Computed values

r²SCAN predicts that W_Al in Ru₂Al₃ in I4/mmm (4e sublattice of Al) (remark: not checked against measurements) has a ΔEf relative to the most stable W site (Ru-rich limit set by E_f = 0 for a native defect) of 0.62 eV, a ΔEf relative to the most stable W site (Al-rich limit set by E_f = 0 for a native defect) of 0.62 eV and a defect formation energy relative to the lowest-energy W site, with chemical potentials halfway between their extremes of 0.62 eV. RPBE predicts that W_Al in Al₃Zr in I4/mmm (Al site (4e) in the ZrAl3-type structure) (remark: not checked against measurements) has a ΔEf relative to the most stable W site (Al-rich limit set by E_f = 0 for a native defect) of 2.16 eV, a ΔEf relative to the most stable W site (Zr-rich limit set by E_f = 0 for a native defect) of 0.00 eV and a defect formation energy relative to the lowest-energy W site, with chemical potentials halfway between their extremes of 0.53 eV. PBEsol predicts that W_Al in IrAl in Pm3̄m (remark: not checked against measurements) has a ΔEf relative to the most stable W site (Ir-rich limit set by E_f = 0 for a native defect) of 1.02 eV, a ΔEf relative to the most stable W site (Al-rich limit set by E_f = 0 for a native defect) of 1.35 eV and a defect formation energy relative to the lowest-energy W site, with chemical potentials halfway between their extremes of 1.19 eV. RPBE gives W_Nb in NbSi₂ in P6₂22 (remark: not checked against measurements) a ΔEf relative to the most stable W site (Nb-rich limit set by E_f = 0 for a native defect) of 0.23 eV, a ΔEf relative to the most stable W site (Si-rich limit set by E_f = 0 for a native defect) of 0.00 eV and a defect formation energy relative to the lowest-energy W site, with chemical potentials halfway between their extremes of 0.00 eV. RPBE gives interstitial W in Ni2Al3 in P-3m1 (remark: not checked against measurements) a ΔEf relative to the most stable W site (Ni-rich limit set by E_f = 0 for a native defect) of 0.00 eV, a ΔEf relative to the most stable W site (Al-rich limit set by E_f = 0 for a native defect) of 0.00 eV and a defect formation energy relative to the lowest-energy W site, with chemical potentials halfway between their extremes of 0.00 eV. PBEsol gives W_Si in RuSi in Pm3̄m (remark: not checked against measurements) a ΔEf relative to the most stable W site (Ru-rich limit set by E_f = 0 for a native defect) of 1.10 eV, a ΔEf relative to the most stable W site (Si-rich limit set by E_f = 0 for a native defect) of 4.21 eV and a defect formation energy relative to the lowest-energy W site, with chemical potentials halfway between their extremes of 2.66 eV. RPBE gives W on Ni's site in Ni2Si in Pnma (the 4c Ni site whose nearest neighbor is Si at 2.29 Å) (remark: not checked against measurements) a ΔEf relative to the most stable W site (Ni-rich limit set by E_f = 0 for a native defect) of 0.64 eV, a ΔEf relative to the most stable W site (Si-rich limit set by E_f = 0 for a native defect) of 0.48 eV and a defect formation energy relative to the lowest-energy W site, with chemical potentials halfway between their extremes of 0.48 eV. r²SCAN gives W_Al in Mo₃Al in Pm3̄n (remark: not checked against measurements) a ΔEf relative to the most stable W site (Mo-rich limit set by E_f = 0 for a native defect) of 0.00 eV, a ΔEf relative to the most stable W site (Al-rich limit set by E_f = 0 for a native defect) of 2.43 eV and a defect formation energy relative to the lowest-energy W site, with chemical potentials halfway between their extremes of 1.05 eV. RPBE gives W_Al in RhAl in Pm3̄m (remark: not checked against measurements) a ΔEf relative to the most stable W site (Rh-rich limit set by E_f = 0 for a native defect) of 0.00 eV, a ΔEf relative to the most stable W site (Al-rich limit set by E_f = 0 for a native defect) of 2.07 eV and a defect formation energy relative to the lowest-energy W site, with chemical potentials halfway between their extremes of 0.55 eV. RPBE predicts that W_Al in Al₃Sc in Pm3̄m (remark: not checked against measurements) has a ΔEf relative to the most stable W site (Al-rich limit set by E_f = 0 for a native defect) of 1.22 eV, a ΔEf relative to the most stable W site (Sc-rich limit set by E_f = 0 for a native defect) of 0.00 eV and a defect formation energy relative to the lowest-energy W site, with chemical potentials halfway between their extremes of 0.00 eV. PBEsol predicts that W_Si in NiSi in Pnma (remark: not checked against measurements) has a ΔEf relative to the most stable W site (Ni-rich limit set by E_f = 0 for a native defect) of 0.00 eV, a ΔEf relative to the most stable W site (Si-rich limit set by E_f = 0 for a native defect) of 4.02 eV and a defect formation energy relative to the lowest-energy W site, with chemical potentials halfway between their extremes of 1.95 eV. RPBE predicts that W_Si in TiSi₂ in Cmcm (4c silicon site, first neighbor another silicon atom 2.38 Å away) (remark: not checked against measurements) has a ΔEf relative to the most stable W site (Ti-rich limit set by E_f = 0 for a native defect) of 0.00 eV, a ΔEf relative to the most stable W site (Si-rich limit set by E_f = 0 for a native defect) of 3.01 eV and a defect formation energy relative to the lowest-energy W site, with chemical potentials halfway between their extremes of 1.37 eV. PBEsol gives W on Cu's site in CuAl in C2/m (the 4i Cu site whose nearest neighbor is Al at 2.38 Å, cell with β = 125°) (remark: not checked against measurements) a ΔEf relative to the most stable W site (Cu-rich limit set by E_f = 0 for a native defect) of 0.27 eV, a ΔEf relative to the most stable W site (Al-rich limit set by E_f = 0 for a native defect) of 0.27 eV and a defect formation energy relative to the lowest-energy W site, with chemical potentials halfway between their extremes of 0.27 eV. RPBE gives W_Al in Al₃Ti in I4/mmm (Al site, Wyckoff position 4d, Al3Ti-type (D0_22)) (remark: not checked against measurements) a ΔEf relative to the most stable W site (Al-rich limit set by E_f = 0 for a native defect) of 2.79 eV, a ΔEf relative to the most stable W site (Ti-rich limit set by E_f = 0 for a native defect) of 0.39 eV and a defect formation energy relative to the lowest-energy W site, with chemical potentials halfway between their extremes of 1.59 eV. r²SCAN gives W on Pt's site in PtSi in Pnma (remark: not checked against measurements; the crystal distorts easily, so it may depend on the cell) a ΔEf relative to the most stable W site (Pt-rich limit set by E_f = 0 for a native defect) of 0.00 eV, a ΔEf relative to the most stable W site (Si-rich limit set by E_f = 0 for a native defect) of 0.00 eV and a defect formation energy relative to the lowest-energy W site, with chemical potentials halfway between their extremes of 0.00 eV.